Co2NiIn [I4/mmm], +2.4% biaxial strain in the (001) plane, other dimensions held
functional: PET-OMat-S (machine-learned potential)
E_strain: 15.00 meV/atom
average in-plane stress (tensile positive): 7.208 GPa

Al₂NP [R3m, no. 160], +0.5% [1-100] uniaxial strain
functional: r2SCAN meta-GGA
E_strain: 0.178 meV/atom
stress along the uniaxial loading direction (positive for tension): 0.846 GPa